Simulation summary

According to DFT (r2SCAN), the (110) surface of Ti3Pd5 (P4/mmm) (11.7 Å film) (remark: doubtful: it includes the strain energy of another functional's geometry) has a surface energy γ of 1.7 J/m^2.
According to DFT (LDA), the (010) orthorhombic palladium nickel silicide PdNiSi$_2$ surface (Pmc2$_1$, orthorhombic) (5.9-Å-thick slab) (remark: doubtful: it includes the strain energy of another functional's geometry) has a surface energy γ of 2.2 J/m^2.
At the PET-OMat-S+D3(BJ) (machine-learned potential) level, the (110) cubic calcium hexaboride surface (Pm$\bar{3}$m, cubic) (5.9-Å-thick slab) shows a surface energy γ of 3.1 J/m^2.
According to DFT-PBE, the (10-10) surface of Hf2ZrC3 (P-3m1) (5.7 Å film) has a surface energy γ of 3.8 J/m^2.
According to DFT-PBE, the (100) surface of HfNi2Si2 (I4/mmm) (5.6 Å film) has a surface energy γ of 2.2 J/m^2.
According to DFT-PBEsol, the (110) surface of PdAsSe (P213) (4.3 Å film) has a surface energy γ of 0.8 J/m^2.
At the DFT (LDA) level, the (110) cubic platinum nickel silicide PtNiSi surface (F$\bar{4}$3m, cubic) (5.8-Å-thick slab) (remark: doubtful: it includes the strain energy of another functional's geometry) shows a surface energy γ of 2.0 J/m^2.
At the DFT (LDA) level, the (10-10) surface of ScRuGe (P-62m) (17.8 Å film) shows a surface energy γ of 2.3 J/m^2.
At the DFT-PBE level, the (110) surface of antifluorite Rb2Se (Fm-3m) (23.0 Å film) shows a surface energy γ of 0.2 J/m^2.
According to DFT-PBE, the (11$\bar{2}$0) hexagonal molybdenum mononitride surface (P6$_3$/mmc, hexagonal) (4.3-Å-thick slab) has a surface energy γ of 2.3 J/m^2.
At the BLYP level, the (010) monoclinic ClKO$_3$ surface (11.2-Å-thick slab) (remark: doubtful: it includes the strain energy of another functional's geometry) shows a surface energy γ of 0.1 J/m^2.
According to WC, the (100) orthorhombic W-Mo compound WMo surface (Cmmm, orthorhombic) (9.4-Å-thick slab) (remark: doubtful: it includes the strain energy of another functional's geometry) has a surface energy γ of 3.9 J/m^2.
At the MACE-MPA-0 (machine-learned potential) level, the (010) monoclinic In$_2$STe$_2$ surface (Cm, monoclinic) (4.3-Å-thick slab) shows a surface energy γ of 0.2 J/m^2.
At the optB88-vdW level, the (001) monoclinic MoN$_2$O$_2$Ti surface (C2/m, monoclinic) (18.9-Å-thick slab) (remark: doubtful: it includes the strain energy of another functional's geometry) shows a surface energy γ of 0.8 J/m^2.
According to DFT-PBE, the (010) monoclinic Ge$_4$Se$_2$SnTe$_3$ surface (Cm, monoclinic) (4.1-Å-thick slab) (remark: doubtful: it includes the strain energy of another functional's geometry) has a surface energy γ of 0.1 J/m^2.
According to MACE-MPA-0 (machine-learned potential), the (11$\bar{2}$0) hexagonal strontium calcium oxide SrCaO$_2$ surface (P$\bar{6}$m2, hexagonal) (8.5-Å-thick slab) has a surface energy γ of 1.1 J/m^2.
According to PET-OMat-S (machine-learned potential), the (110) surface of rock-salt YSb (Fm-3m) (8.7 Å film) has a surface energy γ of 1.0 J/m^2.
At the DFT (LDA) level, the (110) surface of SnP (I4mm) (10.8 Å film) (remark: doubtful: it includes the strain energy of another functional's geometry) shows a surface energy γ of 0.7 J/m^2.
At the PET-OMat-S+D3(BJ) (machine-learned potential) level, the (001) orthorhombic lutetium indium nitride Lu$_2$In$_3$N$_5$ surface (Immm, orthorhombic) (8.3-Å-thick slab) shows a surface energy γ of 2.3 J/m^2.
According to DFT-PBE, the (11-20) surface of AlB3N4 (P3m1) (4.1 Å film) has a surface energy γ of 1.4 J/m^2.
According to PBE+D4, the (10$\bar{1}$0) rhombohedral silver hydrogen fluoride surface (R$\bar{3}$m, rhombohedral) (6.7-Å-thick slab) (remark: doubtful: it includes the strain energy of another functional's geometry) has a surface energy γ of 0.3 J/m^2.
At the DFT-PBE level, the (110) tetragonal Ru-Ir compound RuIr surface (P4/mmm, tetragonal) (9.5-Å-thick slab) (remark: doubtful: it includes the strain energy of another functional's geometry) shows a surface energy γ of 3.2 J/m^2.
At the DFT (LDA) level, the (010) monoclinic Al$_3$As$_3$GaSb surface (Cm, monoclinic) (8.1-Å-thick slab) shows a surface energy γ of 0.8 J/m^2.
At the SevenNet-0 (machine-learned potential) level, the (10$\bar{1}$0) trigonal Au-Cu-Sn compound AuCuSn$_2$ surface (P$\bar{3}$m1, trigonal) (14.9-Å-thick slab) shows a surface energy γ of 0.4 J/m^2.
At the MEAM (force field) level, the (110) monoclinic Ni-Cu compound NiCu surface (C2/m, monoclinic) (9.5-Å-thick slab) shows a surface energy γ of 1.8 J/m^2.
At the DFT-PBE level, the (110) zinc-blende niobium mononitride surface (F$\bar{4}$3m, cubic) (6.7-Å-thick slab) shows a surface energy γ of 0.7 J/m^2.
At the DFT (r2SCAN) level, the (001) FeSi-type chromium monosilicide surface (4.5-Å-thick slab) (remark: doubtful: it includes the strain energy of another functional's geometry) shows a surface energy γ of 1.9 J/m^2.
At the PBE+D3(BJ) level, the (0001) quartz-type germania surface (9.4-Å-thick slab) (remark: doubtful: it includes the strain energy of another functional's geometry) shows a surface energy γ of 1.3 J/m^2.
At the r2SCAN+D3(BJ) level, the (110) cubic cadmium(II) fluoride surface (15.2-Å-thick slab) shows a surface energy γ of 0.8 J/m^2.
According to DFT-PBE, the (110) tetragonal C$_2$SiSn surface (I$\bar{4}$2d, tetragonal) (6.7-Å-thick slab) has a surface energy γ of 2.2 J/m^2.
According to SevenNet-0 (machine-learned potential), the (001) monoclinic Ru-Rh compound Ru$_2$Rh surface (C2/m, monoclinic) (18.4-Å-thick slab) has a surface energy γ of 2.3 J/m^2.
According to SevenNet-0 (machine-learned potential), the (0001) hexagonal Co-Ru compound Co$_3$Ru surface (P6$_3$/mmc, hexagonal) (6.0-Å-thick slab) has a surface energy γ of 2.0 J/m^2.